Simulation summary

Formula; Space group; Case; Method; Remark; Result
clean wz-ZnO(10-10) surface; -; "Ti atom (in C9H21O3Ti; bonded to 3 O, and to 2 O and Zn of the surface) of the adsorbed product of the step Ti(OiPr)4 → Ti(OiPr)3* + OiPr*, adsorbed at an areal density of 0.75/nm²"; HSE06 ΔSCF on r²SCAN+rVV10 geometries; "not checked against measurements; the product may have lower forms; less sure, as electrons probably drifted into a level that the hole pulls down; less sure for a transition metal in a compound"; core-level Ti 2p3/2 binding-energy shift (relative to Ti bonded to 4 O in gaseous Ti(OiPr)4) 0.81 eV
Ti-site co-substituted α-PbO2-type TiO2 (1 La + 1 P, 16-f.u. cell); -; stress-free, lowest-energy arrangement identified; r²SCAN+rVV10; "this method missed its lab check; the rutile cell is partly reconstructed; the rutile cell can't hold a distortion that may lower it; the α-PbO2-type cell is partly reconstructed; these methods wrongly put other TiO2 phases below rutile; the α-PbO2-type cell's phonons weren't tested"; energy relative to the rutile phase -65.5 meV per formula unit
decomposition of SiH3CH3* to CH3* + SiH3* on Cp-covered Ni/Si-terminated NiSi(111) at 1.9 Cp/nm²; -; 1.54 nm² of surface per periodic cell; r²SCAN+rVV10//rev-vdW-DF2; "not checked against measurements; an adsorbed state may be short-lived"; reaction energy (each species adsorbed separately) -1.38 eV
SiH3CH3(ads) → SiH2CH3(ads) + H(ads) on Si-terminated RhSi(011), MnP structure with axes b < a < c, at an F precoverage of 10.1 nm⁻²; -; 1.58 nm² of surface per periodic cell; harmonic transition-state theory on rev-vdW-DF2; "this method missed its lab check on clean surfaces' barriers; the surface itself rearranges; the layer rearranges into a lower form than its reference; the layer has a lower arrangement that the search missed; counts from the reactant's rearranged layer; may include a further rebuilding of the surface; the barrier may be too low, as DFT didn't follow the whole path"; "log10 of the forward rate constant in s⁻¹ (200 °C) 11.4; log10 of the forward rate constant in s⁻¹ (300 °C) 11.6; log10 of the forward rate constant in s⁻¹ (400 °C) 11.6"
CW2; P-31m; Sn replacing W, chemical-potential range limited by precipitation of the pure elements or by vacancies forming spontaneously, without other compounds as competing phases; r²SCAN; not checked against measurements; "solution energy (W-rich, Sn from bulk Sn) 3.34 eV; solution energy (C-rich, Sn from bulk Sn) 3.30 eV"
LiF(100); -; ligand transfer F* + Hacac → acac* + HF, which hands acac to a top Li atom (originally bonded to 5 F), 1.18 nm² cell; r²SCAN+rVV10; "other bonds change too; the ligand ends on another atom"; zero-point correction to the reaction energy (from the separated reactants to the separated products) -0.11 eV
amorphous Ga-Zn oxide (Ga:Zn = 2:1); -; mean spectrum of 8 random O atoms, defect-free, quenched sample 3, 1 eV broadening, energy scale calibrated to ZnO's measured peak; LAK with a full core hole on r²SCAN geometries; "not checked against measurements; a learned potential made the glass"; peak cross-section of the O K-edge absorption (the only peak) 0.98 Mb
Zn2SnO4 (P4122) with Mo on 12.5% of the Zn sites (3.1×10²¹ cm⁻³); -; periodic array of neutral dopants, site beside 6 O, at the undoped r2SCAN lattice, no spin-orbit coupling; r²SCAN; the same calculation in HSE06 missed its lab check; "calculated change in the band gap (undoped host with as many electrons in jellium) -0.042 eV; rise of the absorption edge (undoped host with as many electrons in jellium) 1.892 eV; optical effective mass (undoped host with as many electrons in jellium) 0.585 m_e; unscreened plasma energy (undoped host with as many electrons in jellium) 2.70 eV"
Ge(100)-(2×1) with one OH and one H on each dimer, all OH on the same side of the dimer row, after replacing 0.8 OH per nm² by F; -; reaction OH(surface) + 1/2 F2(g) → F(surface) + 1/2 O2(g) + 1/2 H2(g), simulation cell with a 1.28 nm² cross-section parallel to the surface; rev-vdW-DF2//r²SCAN+rVV10; r2SCAN+rVV10 missed its lab check on metals; mean reaction energy (from zero up to this coverage) -0.56 eV
α-cristobalite SiO2(101) surface with 4.9 single silanol groups per nm²; -; "O atom (in C13H17O4Zr; bonded to 2 O) of the adsorbed product of the step O-Zr(MeCp)2(OMe)* + O3 → O-Zr(MeCp)(OMe)(MeCpO3)* (earlier: Zr(MeCp)2Me(OMe) binds at O-H and loses Me as CH4), adsorbed at an areal density of 0.61/nm²"; PBEsol ΔSCF on r²SCAN+rVV10 geometries; "not checked against measurements; the product may have lower forms; less sure, as electrons probably drifted into a level that the hole pulls down"; core-level O 1s binding-energy shift (relative to O bonded to 2 O in gaseous O3) -6.88 eV
AlMe2(OiPr) adsorbed on W(110), with half a layer of O in threefold hollows (2×1); -; associative (non-dissociative) adsorption at 0.88 nm⁻²; r²SCAN+rVV10; at best metastable, as a reacted form is lower in r2SCAN+rVV10; "shortest bond from adsorbate O to surface W 2.11 Å; shortest bond from adsorbate Al to surface O 1.85 Å; largest change in Al-O bond length on adsorption 0.174 Å; largest change in C-O bond length on adsorption 0.040 Å; largest change in Al-C bond length on adsorption 0.015 Å"
BN; F-43m; Mn on B's site, net spin 3 μB at charge +1 and 4 μB at charge 0, in a metastable form at charge +1; r²SCAN; "a lower electronic state was found; such barriers missed their lab check, and real ones can be far lower"; Marcus capture barrier (hole capture at charge 0) 0.37 eV
C; Fd-3m; Co on C's site, net spin 1 μB at charge 0 and 2 μB at charge -1; DD-r²SCAN; -; "transition level above valence band (0/-1) 3.38 eV; transition level below conduction band (0/-1) 2.21 eV"
single Re atom on suspended 1H-MoS2 monolayer with three S-column vacancies surrounding a single ring; -; -; RPBE on r²SCAN+rVV10 geometries; "not checked against measurements; a trap on the path costs more to leave; leaving the opening costs more"; barrier to pass through the sheet from where it lands 1.11 eV
(2×1)-O on Mo(110), 0.5 ML, threefold hollow adsorption; -; "band of the C-H stretch of CH3 bonded to N (the lower in wavenumber of 2 such; one mode per cell) at the reacting site after the step SiMe3(NMe2) → SiMe3* + NMe2*, cell covering 1.1 square nanometres"; rev-vdW-DF2; "not checked against measurements; the product may have lower forms"; infrared intensity (per cell, field normal to the surface) 4.0 km/mol
GaN(10-10) with one OH on each top Ga and one H on each top N, after 4.1 OH per nm² are replaced by Br; -; simulation cell with a 0.99 nm² cross-section parallel to the surface; rev-vdW-DF2//r²SCAN+rVV10; -; shift of the vacuum level from the unmodified surface (against the potential deep in the slab) 0.73 eV